DFT results

| Crystal | Symmetry | System | Method | Remark | Result |
|---|---|---|---|---|---|
| 3-layer stack of InSe in AbbA CaaC AbbA stacking | - | stacking written from the bottom layer up, anion sites capitalized | r2SCAN+rVV10 | - | interlayer gap d between layers 1 and 2 from the bottom, measured between facing atomic planes 3.122 angstrom; interlayer gap d between layers 2 and 3 from the bottom, measured between facing atomic planes 3.122 angstrom |
| cubic C | Fd-3m, no. 227 | substitutional oxygen dopant, charge state +1, 1 unpaired electron, free-carrier scattering neglected, defect concentration 1 × 10²⁰ cm⁻³ | HSE06 (partly with r2SCAN force constants) + T-matrix and Boltzmann transport | the same calculation in r2SCAN missed its lab check on dopants that give free carriers; leaves out scattering by the defect's spin or reorientation; from a small supercell, whose images affect the defect strongly | phonon heat conductivity at a temperature of 200 K 2160 W m-1 K-1; phonon heat conductivity at a temperature of 400 K 725 W m-1 K-1; phonon heat conductivity at a temperature of 600 K 550 W m-1 K-1 |
| cyclo-CCCHCHCH_ads at the Al/Rh-terminated RhAl(110) surface | - | - | r2SCAN+rVV10//rev-vdW-DF2 | the same calculation in rev-vdW-DF2 missed its lab check | formation energy (reference species: CH₄(g), H₂(g)) 6.88 eV |
| gas-phase ion-pair formation e⁻ + Hf(CF3)(OMe)3 → Hf(OMe)3⁺ + CF3⁻ + e⁻ | - | - | r2SCAN-D4//ωB97X-D3(BJ) | not checked against measurements | thermochemical threshold E_th(0 K) 7.77 eV |
| methylated a-SiO₂ representing SiOCH, with surface densities of 2.8 nm⁻² for Si-CH₃ and 1.4 nm⁻² for OH | - | reaction O-H* + Si2H6 → O-SiH2(SiH3)* + H2, surface cell area 1.45 nm², p = 10 Pa | transition-state theory on HSE06-D3(BJ)//r2SCAN+rVV10 | r2SCAN+rVV10 missed its lab check on sticking probabilities; one patch of a glass that a learned potential made; the slab may have a lower form | log10 of net reaction events per site per second at 150 °C, disregarding competing reactions -12.3; log10 of net reaction events per site per second at 250 °C, disregarding competing reactions -9.9; log10 of net reaction events per site per second at 350 °C, disregarding competing reactions -8.2; log10 of net reaction events per site per second at 450 °C, disregarding competing reactions -7.0 |
| clean Mo(110) | - | reaction MoCl5 → MoCl4* + Cl* at a full inhibitor layer of methanethiol (bound by MeSH → CH3S* + ½ H2; 7.8 per nm²), less one molecule per cell,, surface cell area 1.54 nm², p = 10 Pa | transition-state theory on rev-vdW-DF2//r2SCAN+rVV10 | not checked against measurements; each molecule is taken to wait as the bound ion; from a constrained structure, not a true saddle; the adsorbed precursor is ionized, so this holds only at about one per cell; the inhibitors move aside, over an unknown barrier; the product can fall back, so it assumes a further step that takes 1 s; with estimated vibrations | log10 of net reaction events per site per second at 250 °C, disregarding competing reactions -7.7; log10 of net reaction events per site per second at 400 °C, disregarding competing reactions -6.3; log10 of net reaction events per site per second at 550 °C, disregarding competing reactions -6.5 |
| isolated neutral Ca–Zn atom pair | - | lowest-energy electronic solution found, interaction potential in units of the bare nucleus–nucleus Coulomb energy | scalar-relativistic r2SCAN | not checked against measurements | screening function Φ(R = 1.1 Å) 0.00727; screening function Φ(R = 1.2 Å) 0.00529; screening function Φ(R = 1.3 Å) 0.00388; screening function Φ(R = 1.4 Å) 0.00290; screening function Φ(R = 1.5 Å) 0.00221; screening function Φ(R = 1.6 Å) 0.00172 |
| MoF₆* + SiCl₃* → MoF₅* + SiCl₃F* step on the (110) surface of Mo₃Si with Si termination | - | - | r2SCAN+rVV10//rev-vdW-DF2 | this method puts whole depositions too far uphill | reaction energy at infinite separation of the adsorbed species -0.41 eV |